First-principles data

C6H5ClN2O (No. 14) | r2SCAN+rVV10 | heat of formation -0.20 eV per atom
Zr2NbIn (P4/mmm) | r2SCAN | heat of formation -0.19 eV per atom
MnTaO4 (P2/c) | r2SCAN+U | heat of formation -2.71 eV per atom
Na3Sc2PaTe6 (No. 12) | r2SCAN+rVV10 | heat of formation -1.28 eV per atom
Rh2TaAl (I4/mmm) | r2SCAN | heat of formation -0.82 eV per atom
Pd5AuAs2 (No. 71) | r2SCAN | heat of formation -0.29 eV per atom
Rh5Pd (No. 65) | r2SCAN | heat of formation 0.06 eV per atom
BaLa2Te4 (No. 63) | r2SCAN+rVV10 | heat of formation -1.91 eV per atom
Sr2(SO3)(SO4) (No. 8) | r2SCAN | heat of formation -2.34 eV per atom
DyNi2B2C (No. 139) | r2SCAN | heat of formation -0.58 eV per atom
RbPbScF6 (Imma) | r2SCAN | heat of formation -3.40 eV per atom
Ta4MoSe9S (No. 160) | r2SCAN+rVV10 | heat of formation -0.92 eV per atom
Na2LiCdF6 (No. 14) | r2SCAN | heat of formation -2.52 eV per atom
Y3Mg3Pd2Zn (No. 189) | r2SCAN | heat of formation -0.55 eV per atom
ScPd3Ga (Cmcm) | r2SCAN | heat of formation -0.79 eV per atom
RuPt2 (No. 63) | r2SCAN | heat of formation 0.02 eV per atom
Ag3Cl8 (C2/m) | r2SCAN+rVV10 | heat of formation -0.46 eV per atom
AgSeH (No. 40) | r2SCAN | heat of formation -0.06 eV per atom
Fe3IrPt2 (No. 123) | r2SCAN | heat of formation -0.29 eV per atom
(C4H6O2N2)(C4H4O4) (No. 2) | r2SCAN+rVV10 | heat of formation -0.56 eV per atom
Hf4Ni3As8 (P-4m2) | r2SCAN | heat of formation -0.73 eV per atom
Pt6B (C2/c) | r2SCAN | heat of formation -0.10 eV per atom
Tl2CaPaTe4 (P2/m) | r2SCAN+rVV10 | heat of formation -1.01 eV per atom
2H-TaTe2 (No. 194) | r2SCAN+rVV10 | heat of formation -0.40 eV per atom
LiCu3O2 (Ibam) | r2SCAN | heat of formation -0.91 eV per atom
Sr14Al8As3 (No. 148) | r2SCAN | heat of formation -0.57 eV per atom
Y2Pd3Cu2 (No. 12) | r2SCAN | heat of formation -0.62 eV per atom
IrZn3 (No. 59) | r2SCAN | heat of formation -0.27 eV per atom
MgCuGe (No. 139) | r2SCAN | heat of formation -0.16 eV per atom
Ti2CuZn (No. 123) | r2SCAN | heat of formation -0.16 eV per atom
YPd2GaSi (No. 129) | r2SCAN | heat of formation -0.92 eV per atom
RbBa2PuO6 (P21/c) | r2SCAN | heat of formation -2.74 eV per atom